DFT results

formula	space group	case	functional	result
ZrTiO4	C2/m	+2.4% uniaxial strain along [010]	MACE-MPA-0+D3(BJ) (machine-learned potential)	ΔE vs. the undeformed cell 4.491 meV atom⁻¹; uniaxial stress (tension positive) 4.424 GPa
HfNb2TiO8	Cmm2	+1.5% uniaxial strain along [001]	MACE-MPA-0 (machine-learned potential)	ΔE vs. the undeformed cell 1.568 meV atom⁻¹; uniaxial stress (tension positive) 2.841 GPa
Zn<sub>4</sub>CdMgO<sub>6</sub>	No. 10	-1.6% biaxial strain parallel to (001)	PBE	ΔE vs. the undeformed cell 5.456 meV atom⁻¹; average of the two in-plane principal stresses (tension taken as positive) -4.971 GPa
ordered Mg<sub>0.25</sub>Cd<sub>0.25</sub>Zn<sub>0.5</sub>O	No. 160	biaxially strained by +1.5% in the (0001) plane, cell otherwise fixed	SevenNet-0 (machine-learned potential)	ΔE vs. the undeformed cell 4.571 meV atom⁻¹; average of the two in-plane principal stresses (tension taken as positive) 3.523 GPa